At the r²SCAN+rVV10 level, tetragonal CuGaSe2(110) covered by cubic Ag2O(110) shows an interfacial work of separation of 1.19 J/m², a closest atomic contact across the interface of 1.82 Å and an interface dipole potential step ΔV of 0.0479 eV. According to r²SCAN+rVV10, I4/mcm CuAl2(101) on Fd-3m ScNi2(100), fit 2 has an interfacial work of separation of 4.13 J/m², a closest atomic contact across the interface of 2.23 Å and a work function of CuAl2 minus that of ScNi2 of 0.759 eV. According to r²SCAN+rVV10, Ag(111) on Nb2C(0001) (anti-CdI2 structure) has an interfacial work of separation of 3.15 J/m², an effective work of adhesion min(W_sep, 2γ_metal) of 2.48 J/m², a Young's contact angle of 0 ° and a vertical distance across the interface of 2.50 Å. At the r²SCAN+rVV10 level, cubic BaSe(100) covered by tetragonal ZrO2(001), coincidence cell 2 shows an interfacial work of separation of 0.527 J/m², a closest atomic contact across the interface of 2.70 Å and an interface dipole potential step ΔV of 1.14 eV. According to r²SCAN+rVV10, R3m InSe(0001) on P312 SrGeTeO6(0001) has an interfacial work of separation of 0.311 J/m², a closest atomic contact across the interface of 3.14 Å and an interface dipole potential step ΔV of 0.592 eV. According to r²SCAN+rVV10, tetragonal InGaP2(100) [zincblende (110)] covered by orthorhombic Sb2Se3(100) has an interfacial work of separation of 0.395 J/m², a closest atomic contact across the interface of 2.81 Å and an interface dipole potential step ΔV of -0.313 eV. At the r²SCAN+rVV10 level, cubic LiH(100) covered by hexagonal InN(11-20) shows an interfacial work of separation of 0.935 J/m², a closest atomic contact across the interface of 1.91 Å and an interface dipole potential step ΔV of 0.994 eV. According to r²SCAN+rVV10, Rh(111) on HfO2(001) (baddeleyite structure) (remark: this method failed a lab check: a work of adhesion's change between two substrates) has an interfacial work of separation of 1.59 J/m², an effective work of adhesion min(W_sep, 2γ_metal) of 1.59 J/m² and a Young's contact angle of 114 °. At the r²SCAN+rVV10 level, Pm-3m YAg(100) on Fddd TiGe2(010), fit 4 shows an interfacial work of separation of 2.59 J/m², a closest atomic contact across the interface of 2.77 Å and a work function of YAg minus that of TiGe2 of -1.36 eV. According to r²SCAN+rVV10, bilayer Pt2SbTe2 (remark: this method failed a lab check: work of separation) has a work of adhesion of 0.563 J/m². At the r²SCAN+rVV10 level, cubic Si(110) covered by hexagonal MoS2(0001), coincidence cell 3 shows an interfacial work of separation of 0.213 J/m², a closest atomic contact across the interface of 2.47 Å and an interface dipole potential step ΔV of 0.0288 eV. According to r²SCAN+rVV10, tetragonal Ag4SiO4(101) covered by hexagonal MoC(10-11) (remark: this method failed a lab check: work of separation) has an interfacial work of separation of 3.02 J/m². At the r²SCAN+rVV10 level, tetragonal TbPO4(100) covered by rhombohedral KNdS2(0001) shows an interfacial work of separation of 0.212 J/m², a closest atomic contact across the interface of 2.84 Å and an interface dipole potential step ΔV of -0.520 eV. At the r²SCAN+rVV10 level, rhombohedral CuFeO2(01-12) covered by cubic MnO(100) shows an interfacial work of separation of 1.41 J/m², a closest atomic contact across the interface of 1.99 Å and an interface dipole potential step ΔV of -1.29 eV. According to r²SCAN+rVV10, tetragonal Nb3Si(110) covered by cubic Na(110) has an interfacial work of separation of 1.40 J/m², a closest atomic contact across the interface of 3.16 Å and a work function of Na minus that of Nb3Si of -1.54 eV. According to r²SCAN+rVV10, cubic BeS(110) covered by cubic Al(110) (remark: this method failed a lab check: work of separation) has an interfacial work of separation of 0.503 J/m².